Simulation summary

Crystal, Symmetry, Method, Remark, E_form [eV/atom]
CaTiSb2, R3m, LAK, doubtful: it includes the strain energy of another functional's geometry, -0.6
Sr2CaNi3Si6, C2/m, DFT-r2SCAN, -, -0.6
Hf2SnS3Se3, P3m1, DFT (LDA), doubtful: it includes the strain energy of another functional's geometry, -1.1
Ca2AlGaO5, Cm, DFT-HSE06, -, -2.8
SrSnF6, Fm-3m, DFT-HSE06, -, -3.2
CdPbO3, R-3, DFT (LDA), -, -1.2
Mg2HgO3, P42/mmc, LAK, doubtful: it includes the strain energy of another functional's geometry, -1.8
ordered Ba0.5Sr0.5CdZn, P-3m1, DFT-HSE06, -, -0.2
YHfNi4Ga2, P-6m2, SevenNet-l3i5 (machine-learned potential), -, -0.6
SrCa2PbTeSe3, Pm, DFT-PBEsol, -, -1.6
ordered Zn0.5Cd0.5SiP1.5As0.5, P1, r2SCAN+rVV10, -, -0.3
Ti2VMoN2, Imm2, DFT-PBEsol, -, -1.1
Ti2FeCoAl8, I4/mmm, DFT-r2SCAN, -, -0.3
Hf4RhIn, P4/mmm, DFT (LDA), doubtful: it includes the strain energy of another functional's geometry, -0.4
Ti3V3C4Si2, P3m1, MS1, doubtful: it includes the strain energy of another functional's geometry, -0.7
La3SnN, Imm2, MACE-MPA-0 (machine-learned potential), -, -0.9